We ran rSCAN on SrCaZr2O6 (Pmn21) and found that its photon energy at which the absorption coefficient reaches 10 μm⁻¹ is 4.831 eV, its reflectance at 589 nm is 12.84 %, its refractive index at 589 nm is 2.117, its optical extinction coefficient at a wavelength of 589 nm is 0.000, its refractive index at 193 nm is 2.461 and its optical extinction coefficient at a wavelength of 193 nm is 1.111. We ran r²SCAN on a neutral vacancy on the titanium sublattice in TiRuRhZn (P4mm) (32-atom cell, chemical potentials of the pure elements) and found that its formation enthalpy is 4.97 eV. When cadmium substituting for magnesium in SrMgTiPt2 (I-4m2) (1/5 substitution) is calculated with OFR2 (remark: doubtful: it includes the strain energy of another functional's geometry), the energy of substitution is 0.65 eV. When the Au2Cu3InSn6 (10-10) surface (P-3m1) (11.2 Å thick film) is calculated with HSE06 (remark: doubtful: it includes the strain energy of another functional's geometry), the surface energy γ is 0.57 J m⁻². We ran HSE06 on Ti3Pd2 (P4/mmm) (remark: doubtful: it includes the strain energy of another functional's geometry) and found that its formation energy per atom is -0.51 eV per atom. We ran r²SCAN on a neutral vacancy on the tantalum sublattice (site 5 of 7) in ordered Ta1.75Nb0.25N (P3m1) (48-atom cell, chemical potentials of the pure elements) and found that its formation enthalpy is 2.30 eV. When Ge3Se2Te (P21/m) is calculated with PBEsol, the V/N is 23.7 Å^3/atom. We ran MACE-MPA-0 (machine-learned potential) on TiV3B4 (Cm) and found that its formation energy per atom is -0.85 eV per atom. We ran HLE17 on a (100) film of BaCuSF (about 8 Å thick, with H for the outermost F) and found that its ionization potential is 4.91 eV. When the (11-20) surface of KLiTlSb (R3m) (7.1 Å film) is calculated with PBEsol, the surface energy γ is 0.38 J m⁻². When the (010) surface of Ba6PtS5 (C2/m) (13.4 Å film) is calculated with HSE06, the surface energy γ is 0.69 J m⁻². When Ta3Nb2Fe (Cmmm) is calculated with HSE03, the electronic DOS in a window of about ±0.4 eV centered on the Fermi energy is 1.001 states/eV per atom, the spin polarisation in the vicinity of the Fermi level is 1.28 % and the largest local magnetic moment (spin contribution) is 2.829 μB. When Bi2OS2 (C2/m) is calculated with r2SCAN+D3(BJ), the formation energy per atom is -0.77 eV per atom. When Ge substituting for Sb in TiCu2Sb (P4/mmm) (1 in 8) is calculated with PET-OMAD-S (machine-learned potential), the energy of substitution is -0.38 eV. When Pt substituting for Rh (site 2 of 2) in NbRh (P2/m) (1 in 12) is calculated with r2SCAN+SOC, the electronic DOS in a window of about ±0.4 eV centered on the Fermi energy is 0.899 states/eV per atom. We ran HSE06 on the hexagonal TaSi2 (11-20) surface (10.3 Å thick film) and found that its electron work function is 4.22 eV. As measured, TaSi2 (P6222) has a work function of 4.71 eV (298 K). When the (11-20) surface of AgCu3Ni2Sn2 (R-3m) (6.4 Å film) is calculated with r²SCAN, the surface energy γ is 1.11 J m⁻². We ran optB88-vdW on a neutral vacancy on the antimony sublattice (next to 4 Ag and 2 Sn) in AgSn4Sb5 (I4/mmm) (calculated in a cell of 50 atoms) and found that its electronic DOS in a window of about ±0.4 eV centered on the Fermi energy is 0.502 states/eV per atom. When Rh substituting for As in β-As2Te3 (R-3m) (1 in 14) is calculated with HSE06+D3(BJ), the theoretical largest gap near E_F is 0.259 eV and the theoretical occupied-unoccupied gap is 0.259 eV. Experimentally, undoped As2Te3 (amorphous) has an optical gap of 0.82 eV (298 K, Tauc gap). We ran PBEsol on the (100) surface of TaNb7 (I4/mmm) (11.6 Å film) and found that its surface energy γ is 2.36 J m⁻². When Ga6N2As3Sb (Pmm2) is calculated with PBEsol, the theoretical VBM–CBM gap is 0.00 eV. We ran PET-MAD-S 1.6 (machine-learned potential) on a sheet of InBi2Se4 (R-3m) (1 layer) (remark: doubtful: it includes the strain energy of another functional's geometry) and found that its formation energy per atom is -0.45 eV per atom. We ran PBEsol on Y2NiPdAs2 (Pmc21) and found that its density is 7.354 g cm⁻³, its mean nearest-neighbour distance is 2.555 Å, its cell length a is 4.131 Å, its lattice parameter b is 7.202 Å, its cell length c is 7.480 Å and its mean nearest-neighbour (NN) distance of palladium for a coordination number of 12 is 3.104 Å. We ran MS-PBEl on Ru2NiAg (Cmmm) and found that its electronic DOS in a window of about ±0.4 eV centered on the Fermi energy is 1.305 states/eV per atom. When Ga substituting for Cu in a sheet of Cu2CrSe4 (1 in 8) is calculated with HISS (remark: doubtful), the theoretical largest gap near E_F is 0.635 eV and the theoretical occupied-unoccupied gap is 0.464 eV. We ran HSE06 on the Hf2BN (001) surface (Cmcm) (9.5 Å thick film) (remark: doubtful: it includes the strain energy of another functional's geometry) and found that its surface energy γ is 2.76 J m⁻². We ran LDA on tellurium substituting for bromine (site 1 of 3) in NaGaBr4 (Pnma) (1/16 substitution) and found that its total spin magnetic moment of the cell is 1 μB and its largest local magnetic moment (spin contribution) is 0.371 μB. When a neutral O vacancy (site 4 of 4) in GdBiO3 (Cm) (30-atom cell, from the pure elements) is calculated with PBEsol, the formation enthalpy is 3.92 eV. We ran PBEsol on SrSiV2O8 (P-3) and found that its elastic constant C33 is 115.9 GPa, its elastic constant C44 is 36.78 GPa, its Voigt-Reuss-Hill Poisson ratio ν_VRH is 0.275, its longitudinal sound speed in the polycrystalline material is 6.096 km s⁻¹, its polycrystalline shear wave velocity is 3.396 km s⁻¹ and its Debye temperature derived from elastic moduli is 475.7 K. When tellurium substituting for iodine in NpOI (P4/nmm) (1/8 substitution) is calculated with LDA+U (remark: doubtful), the electronic DOS in a window of about ±0.4 eV centered on the Fermi energy is 0.390 states/eV per atom and the spin polarisation in the vicinity of the Fermi level is 94.61 %. We ran r²SCAN on Sr4Ag3AuBi4 (P-43m) and found that its bulk modulus B is 44 GPa. When V6CrRu5 (Immm) is calculated with HSE06, the electronic DOS in a window of about ±0.4 eV centered on the Fermi energy is 0.788 states/eV per atom.